Calculated properties

Compound	Symmetry	Case	Method	Remark	Result
(112)-oriented AgAlSiSe4 surface	I-4, #82	-	r²SCAN+rVV10	-	surface energy 0.52 J/m²
(001)-oriented La17LuSc6O36 surface	P1, #1	-	r²SCAN	-	surface energy 1.05 J/m²
Mg15OsSi16O48	Cm, #8	-	r²SCAN	-	bulk modulus 220 GPa
Th2ZnGa3	Fmmm, #69	-	GGA-PBEsol	-	volume 21.5 Å³ per atom
(20-3)-oriented Eu2Zn2As3 surface	C2/m, #12	-	r²SCAN+rVV10	-	surface energy 0.78 J/m²
DyMnGe	Pnma	-	r²SCAN	-	mean energy of a set of vacancies 1.74 eV
Zr5Co4Ni	P4/mmm	(110) surface, slab: large	learned potential, on a structure that it relaxed and DFT didn't	-	adsorption energy of O by a learned potential, on a structure that it relaxed and DFT didn't -2.64 eV
Zr5Sb3	P63/mcm, #193	-	r²SCAN	-	density 7.55 g/cm³; energy above competing phases 21 meV/atom; cohesive energy 5.28 eV/atom; states at Fermi level 0.69 per eV per atom
Zr3Ru3Ge2B	P-62m	-	r²SCAN	-	formation energy -0.83 eV per atom
chromatite (calcium chromate)	-	-	HSE	-	least vertical distance from the electrons' band to the next, near its edge, in HSE06, up to 5 eV 0.38 eV
Mg2Pt2Ga	Immm	(001) surface	r²SCAN	-	work function 3.17 eV
Hf3NbFe8	P3m1, #156	-	r²SCAN	-	shear modulus 93 GPa; Young's modulus 232 GPa
LuIn2	Cmmm	-	r²SCAN+rVV10	-	net magnetic moment 0.00 μB per atom
Cs2Sr3Cl8	C2/m, #12	-	HSE	-	theoretical band gap 6.52 eV
Cd2ZnTe2Se	Cmc21, #36	-	r²SCAN+rVV10	-	formation energy -0.59 eV per atom
In2SbSe	I41/amd, #141	-	r²SCAN+rVV10	-	bulk modulus 61 GPa
Sr3MgCd3	C2/m	-	r²SCAN+rVV10	-	density 4.48 g/cm³; energy above competing phases 26 meV/atom; cohesive energy 1.93 eV/atom; states at Fermi level 0.81 per eV per atom
K2Nb3Se6	Amm2	-	r²SCAN	-	shear modulus 29 GPa; Young's modulus 74 GPa
(02-21)-oriented Zr3Pd4 surface	R-3, #148	-	r²SCAN+rVV10	-	surface energy 2.03 J/m²
Ba9Y2Si6O24	R-3, #148	-	r²SCAN	-	volume 15.8 Å³ per atom
Co47Ga16Sb	Fmm2, #42	-	r²SCAN	the magnetic order is undecided	net magnetic moment 1.20 μB per atom
LiCo4O8	R-3m, #166	-	r²SCAN	-	formation energy -1.27 eV per atom
(110)-oriented AuPS4 surface	P-1, #2	-	r²SCAN+rVV10	-	surface energy 0.11 J/m²
double perovskite Ba2MnWO6	Fm-3m	-	r²SCAN+U	-	theoretical least direct gap 2.43 eV; theoretical band gap with spin-orbit coupling 2.40 eV